DFT results

Q: What does rev-vdW-DF2//r2SCAN+rVV10 give for the etch step (*Ge)(*Si)(*SiH)SiH + H(g) → (*Ge)(*Si)SiH2 + *SiH• (H• breaking the Si-Si dimer bond; Ge in place of one of the site's Si neighbours) on Si(100)-(2×1), with one H on each dimer atom (1.18 nm² cell) (remark: not checked against measurements)?
A: The ΔE_rxn (separated reactants → product) is -1.36 eV.

Task: estimate the r2SCAN result for H_O (one H on an O site) in amorphous In-Ga-Zn oxide with In:Ga:Zn = 2:1:2 (total charge -1, r(H–Zn) = 1.61 Å, r(H–Ga) = 1.84 Å, r(H···O) = 2.48 Å to the nearest O) (remark: a learned potential made the glass; this method's wavenumbers just missed their lab check).
Answer: frequency of the highest harmonic H mode 1641 cm-1 and QB(H) -0.46 e

Task: estimate the HSE06 result for the H_{i} defect in ordered Hf0.5Zr0.5O2 in Pc (polar orthorhombic phase, Hf and Zr in alternate (001) planes, charge 0, spin 1/2, about C1 symmetry, nucleus: O with 2 Hf at 2.12 to 2.27 Å and 2 Zr at 2.14 to 2.22 Å, 2.22 Å from the atom with the most spin) (remark: this charge is never the stable one; the sign means little, as η is near 1).
Answer: quadrupolar coupling constant χ of oxygen-17 -1.15 MHz and asymmetry parameter η 1

Q: What does DD-PBE0 on HSE06 geometries give for the N_{O} defect in ZnGaInO4 in P2/m (Ga and Zn ordered in rows, charge 0, spin 1/2, on the O site with 2 Ga and 2 Zn at a mean 2.03 Å, about Cs symmetry, nucleus: O with 2 Ga at 1.88 to 2.20 Å and 2 Zn at 1.97 to 1.98 Å, 2.77 Å from the atom with the most spin, mean of 2 alike)?
A: The ¹⁷O isotropic hyperfine coupling constant is -15.1 MHz, the uniaxial hyperfine constant b of the oxygen-17 nucleus (A∥ = a + 2b) is -5.99 MHz, the quadrupolar coupling constant χ of oxygen-17 is 2.85 MHz and the spin-up minus spin-down electron count in the atom's Voronoi cell is 0.032 electrons.

Task: estimate the r2SCAN-D4//ωB97X-D3(BJ) result for the gas-phase dissociative ionization e⁻ + VO(OMe) → VO⁺ + OCH3 + 2 e⁻ (remark: not checked against measurements).
Answer: thermodynamic energy threshold E_thr at 0 K 11.27 eV

Task: estimate the r2SCAN result for C on N's site next to a vacancy of N in BN in F-43m (charge +2, atom: N with 4 B at 1.47 to 1.64 Å, 2.5 Å from the defect).
Answer: QTAIM atomic charge of N in the ground state -2.19 e and shift in the QTAIM atomic charge of N from its value in the defect-free crystal 0.00 e

Task: estimate the PBE0-D3(BJ) result for the gas-phase reaction Sn(GeH3)Cl3 → SnCl3 + GeH3.
Answer: length of the Sn-Ge bond to the dissociating ligand before dissociation 2.598 Å, total Wiberg-Mayer bond order to the leaving ligand 0.88, relaxed force constant of the breaking bond 130 N/m, Bader charge of the leaving ligand in the reactant 0.13 e and non-ZPE-corrected dissociation energy to fragments in their unrelaxed geometries 261 kJ mol⁻¹

Q: What does PBEsol on rescaled r2SCAN geometries (VASP) give for Sn on C's site at the intrinsic stacking fault on (111) in C in Fd-3m (defect charge of 0) (remark: not checked against measurements)?
A: The segregation energy at the site closest to the fault plane (negative = bound) is -0.823 eV.